Rb2CdSnCl6 (No. 148) was studied in SevenNet-l3i5 (machine-learned potential), where its mean atomic volume equals 31 Å³/atom.
Y3AsP2O12 (C222) was studied in hybrid DFT (HSE06), where its mean atomic volume equals 21 Å³/atom.
HfMnCu4Ga2 (No. 123) was studied in DFT-PBEsol, where its mean atomic volume equals 14 Å³/atom.
Within DFT (r2SCAN), Pd2Ge2SeS (No. 4) is found to have a mean atomic volume of 18 Å³/atom.